DFT results

At the r2SCAN level, the BaAuGa (001) surface (P213) (13.8-Å-thick slab) shows a specific surface energy of 0.77 J/m^2.

According to MS0, the RuRh8 (100) surface (I4/mmm) (16.0-Å-thick slab) (remark: doubtful: it includes the strain energy of another functional's geometry) has a specific surface energy of 2.80 J/m^2.

According to PET-OMat-S (machine-learned potential), the (010) surface of Sr2AuN (P21/m) (7.8 Å film) has a specific surface energy of 0.40 J/m^2.

According to PET-MAD-S 1.6 (machine-learned potential), the NbIr3 (311) surface (Pm-3m) (4.7-Å-thick slab) has a specific surface energy of 3.20 J/m^2.

According to PBEsol, the Zr2MoGe6 (001) surface (C222) (13.7-Å-thick slab) has a specific surface energy of 1.61 J/m^2.

According to SevenNet-0 (machine-learned potential), the TiPdNiGa (110) surface (F-43m) (8.5-Å-thick slab) has a specific surface energy of 1.00 J/m^2.

According to optB88-vdW, the (10-10) surface of PdRhSe3 (R-3) (5.5 Å film) (remark: doubtful: it includes the strain energy of another functional's geometry) has a specific surface energy of 0.87 J/m^2.

According to HSE12, the LaRhSn2 (001) surface (Cmcm) (4.6-Å-thick slab) (remark: doubtful: it includes the strain energy of another functional's geometry) has a specific surface energy of 1.07 J/m^2.